the wurtzite silicon carbide(10-10) surface (8.0 Å layer with hydrogen surface passivation) was studied in WC, where its ionization energy equals 4.9 eV.